Ta<sub>2</sub>Mo<sub>3</sub>CrN<sub>6</sub> in C2/m, #12 by DFT (PBEsol) → volume 9.8 Å³/atom
LaSbP<sub>2</sub> in Cm, #8 by SevenNet-0 (machine-learned potential) → volume 24.7 Å³/atom
Nb<sub>2</sub>Zr<sub>2</sub>B<sub>3</sub> in C2/m, #12 by DFT (PBEsol) → volume 14.6 Å³/atom
AgPbSeF in P4/nmm, #129 by PET-MAD-S 1.6 (machine-learned potential) → volume 20.3 Å³/atom
Sc<sub>2</sub>Cu<sub>2</sub>Sn in P4/mbm, #127 by PET-MAD-S 1.6 (machine-learned potential) → volume 17.9 Å³/atom
Bi4TeSe5 in Cm by SevenNet-0+D3(BJ) (machine-learned potential) → volume 29.3 Å³/atom
Ti<sub>3</sub>Rh<sub>2</sub>Pd in P4/mmm, #123 by r2SCAN meta-GGA → volume 15.0 Å³/atom
CdHgS2 in Cmmm by Stillinger-Weber (force field) → volume 27.2 Å³/atom
Pd3Cd4 in Immm by DFT (PBEsol) → volume 17.1 Å³/atom
CaZnSbH in R3m, #160 by DFT (PBEsol) → volume 20.6 Å³/atom
Ag<sub>3</sub>BrI<sub>2</sub> in Imm2, #44 by HSE06 hybrid DFT → volume 34.5 Å³/atom
ordered ZnSe<sub>0.5</sub>Te<sub>0.5</sub> in P3m1, #156 by DFT (PBEsol) → volume 25.2 Å³/atom
Cu2ZnIn2Se5 in Cm by DFT (PBEsol) → volume 23.7 Å³/atom
InAlPSb in P3m1 by r2SCAN meta-GGA → volume 27.4 Å³/atom
Cs<sub>2</sub>Ca<sub>2</sub>H<sub>2</sub>ClF<sub>3</sub> in Fmmm, #69 by r2SCAN meta-GGA → volume 21.1 Å³/atom
CsTe in Pbam, #55 by PET-OMat-S+D3(BJ) (machine-learned potential) → volume 43.9 Å³/atom
Ca<sub>3</sub>SiN<sub>3</sub> in R-3, #148 by r2SCAN meta-GGA → volume 15.4 Å³/atom
TaMoNb4W10 in Amm2 by DFT (PBEsol) → volume 16.1 Å³/atom
SrAu<sub>2</sub>ZnAl in F222, #22 by r2SCAN meta-GGA → volume 21.5 Å³/atom
Cd<sub>2</sub>Hg<sub>3</sub>S<sub>3</sub>Se<sub>2</sub> in Imm2, #44 by HSE06 hybrid DFT → volume 27.1 Å³/atom
CaPd<sub>2</sub>NiGa<sub>4</sub> in R-3m, #166 by PET-OMat-S (machine-learned potential) → volume 17.5 Å³/atom
BaBi<sub>2</sub> in I4<sub>1</sub>/amd, #141 by MACE-MPA-0 (machine-learned potential) → volume 37.4 Å³/atom
Ba<sub>2</sub>MgAl<sub>2</sub>As<sub>4</sub> in C2/m, #12 by r2SCAN meta-GGA → volume 25.8 Å³/atom
Au<sub>2</sub>InBSe<sub>4</sub> in I-4, #82 by r2SCAN meta-GGA → volume 23.1 Å³/atom